{"formula": "Mg4IrPtSi2", "sg": "P-6m2", "case": "(11-20) surface, 8.4 Å film", "xc": "r²SCAN", "surface formation energy [J/m^2]": 1.3}
{"formula": "Ca2RhZn3", "sg": "R-3m", "xc": "LAK", "DOS within ~0.4 eV of E_F [states/eV per atom]": 0.547}
{"formula": "Au-Al compound Au4Al", "sg": "Cmmm", "case": "(010) surface plane, slab thickness = 9.7 Å", "xc": "MS-B86bl", "remark": "doubtful", "electron work function [eV]": 4.9}
{"formula": "open-framework Si (Si24)", "sg": "Cmcm", "case": "Nb substituting for Si (site 2 of 3), 1 in 36", "xc": "MS-B86bl", "remark": "doubtful: it includes the strain energy of another functional's geometry", "ΔE_sub [eV]": 3.3}
{"formula": "lithium copper silicide (LiCu2Si)", "sg": "Fm-3m", "case": "(110) surface plane, slab thickness = 6.0 Å", "xc": "r²SCAN", "average nearest-neighbour interatomic distance [Å]": 2.403, "z_max − z_min of the slab's atomic positions [Å]": 4.935, "min. internuclear distance [Å]": 2.310}
{"formula": "Zr-Ti-Cu compound Zr2TiCu", "sg": "P4/mmm", "case": "(110) surface plane, slab thickness = 10.8 Å", "xc": "MS-PBEl", "remark": "doubtful: it includes the strain energy of another functional's geometry", "surface formation energy [J/m^2]": 1.7}
{"formula": "Y-Pd-Al compound Y5PdAl4", "sg": "P4/mmm", "case": "(110) surface plane, slab thickness = 10.0 Å", "xc": "HSE", "DOS within ~0.2 eV of E_F [states/eV per atom]": 0.472}
{"formula": "V-Ru compound V2Ru3", "sg": "I4/mmm", "case": "Zr_V defect, sublattice concentration 1/10", "xc": "PBEsol+DMFT", "largest persistent d-electron local moment in the paramagnet [μB]": 0.144, "instantaneous d-shell moment (maximum over sites) [μB]": 1.796}
{"formula": "potassium lithium arsenide (KLi2As)", "sg": "R-3m", "case": "(11-20) surface plane, slab thickness = 11.0 Å", "xc": "HSE", "ionization potential [eV]": 4.0}
{"formula": "dicalcium silicate (Ca2SiO4)", "sg": "C2/c", "xc": "HSE", "calculated min. direct gap [eV]": 6.209}
{"formula": "Hf-Au-Al compound HfAuAl", "sg": "P6_3/mmc", "case": "(11-20) surface plane, slab thickness = 4.4 Å", "xc": "DFT-LDA", "electron work function [eV]": 4.4}
{"formula": "chalcopyrite CdSnAs2", "sg": "I-42d", "case": "Al substituting for Cd, 1 in 8", "xc": "SG4", "remark": "doubtful", "ΔE_sub [eV]": -0.2}
{"formula": "calcium titanate-type magnesium aluminate", "case": "Bi_Mg defect, sublattice concentration 1/10", "xc": "r²SCAN", "ΔE_sub [eV]": 10.2}
{"formula": "yttrium carbide (Y3C)", "sg": "R-3m", "case": "(11-20) surface plane, slab thickness = 7.1 Å", "xc": "optB88-vdW", "remark": "doubtful: it includes the strain energy of another functional's geometry", "surface formation energy [J/m^2]": 1.2}
{"formula": "Fe-Pt-Pd-Ni compound FePtPdNi", "sg": "I-4m2", "xc": "GGA-PBEsol", "calculated E_g [eV]": 0.0}
{"formula": "Fe6SiGe2", "sg": "P-62m", "xc": "SevenNet-0 (machine-learned potential)", "softest optical mode frequency at q = 0 (negative if unstable) [cm^-1]": 81.84}
{"formula": "Cu2ZnSnS4", "sg": "Pmn21", "case": "Te substituting for S (site 1 of 3), 1 in 16", "xc": "HSE", "calculated energy separation between the highest filled and lowest empty states [eV]": 1.052}
{"formula": "Nb-Mo-Ir-Rh compound Nb4Mo8Ir3Rh", "sg": "Cm", "xc": "PET-MAD-S 1.6 (machine-learned potential)", "ΔE_f [eV/atom]": -0.2}
{"formula": "Hg3ZnTe4", "sg": "I-42m", "case": "(100) surface, 6.4 Å film", "xc": "GGA-PBEsol", "remark": "doubtful: the cells may differ in a second way, such as a distortion that only some of them made, so their differences needn't come from the stated change", "conduction band minimum below the vacuum level [eV]": 4.2}
{"formula": "Co3CuAl4", "sg": "P2/m", "case": "(110) surface, 4.6 Å film", "xc": "r²SCAN", "DOS within ~0.2 eV of E_F [states/eV per atom]": 0.440, "spin polarization near E_F [%]": -17.45, "maximum spin magnetic moment on a single atom [μB]": 0.965}
{"formula": "Cd3ZnS2Te2", "sg": "Pmm2", "case": "neutral V_Cd defect (next to 4 Te), calculated in a cell of 32 atoms", "xc": "DFT-LDA", "remark": "doubtful", "net μ_spin per cell [μB]": 0.000}
{"formula": "bismuth gallium oxide (BiGaO3)", "sg": "R-3", "case": "(11-20) surface plane, slab thickness = 5.2 Å", "xc": "HISS", "remark": "doubtful: it includes the strain energy of another functional's geometry", "surface formation energy [J/m^2]": 0.4}
{"formula": "La-Sc-Ga compound LaScGa2", "sg": "Fm-3m", "case": "neutral Sc_La defect, 32-site supercell, all Δμ = 0 relative to the elemental phases", "xc": "r2SCAN+D3(BJ)+SOC", "remark": "doubtful: it includes the strain energy of another functional's geometry", "E_f [eV]": 0.3}
{"formula": "Ta2N", "sg": "P-31m", "case": "Se substituting for N (site 2 of 2), 1 in 9", "xc": "DFT-LDA", "remark": "doubtful: it includes the strain energy of another functional's geometry", "ΔE_sub [eV]": 6.0}
{"formula": "Hf2CN4(10-11) surface", "sg": "P-3m1", "case": "slab thickness = 14.2 Å", "xc": "vdW-DF-C09", "conduction band minimum below the vacuum level [eV]": 2.9}
{"formula": "Fe4Co3Ni9", "sg": "P-4m2", "xc": "r2SCAN+rVV10", "DOS within ~0.4 eV of E_F [states/eV per atom]": 0.580, "spin polarization near E_F [%]": -51.10, "maximum spin magnetic moment on a single atom [μB]": 3.205}
{"formula": "Y-Co-Al-Sn compound Y3CoAl3Sn2", "sg": "P-62m", "case": "(10-10) surface plane, slab thickness = 18.6 Å", "xc": "HSE", "DOS within ~0.2 eV of E_F [states/eV per atom]": 0.289}
{"formula": "V-Pd compound VPd3", "sg": "Pm-3m", "case": "In_V defect, sublattice concentration 1/8", "xc": "r²SCAN", "remark": "doubtful", "DOS within ~0.4 eV of E_F [states/eV per atom]": 0.836, "net μ_spin per cell [μB]": 9.927}
{"formula": "barium copper oxide (Ba2Cu2O3)", "sg": "C2/m", "case": "(100) surface plane, slab thickness = 12.9 Å", "xc": "HSE", "calculated min. direct gap [eV]": 3.469}
{"formula": "Hf2ZrSn2Se10", "sg": "P-1", "xc": "r2SCAN+D3(BJ)", "lattice constant a [Å]": 3.780, "lattice constant b [Å]": 7.360, "c [Å]": 14.55}
{"formula": "Sc-Cu-Ga compound Sc2CuGa2", "sg": "P4/mbm", "case": "(100) surface plane, slab thickness = 9.7 Å", "xc": "GGA-PBEsol", "electron work function [eV]": 3.3}
{"formula": "Nb-Pd-Pt compound Nb4Pd5Pt", "sg": "Amm2", "xc": "r²SCAN", "DOS within ~0.4 eV of E_F [states/eV per atom]": 0.702, "E_mix (ref. Nb2Pt3 and Nb2Pd3, both I4/mmm) [meV atom⁻¹]": 8.853}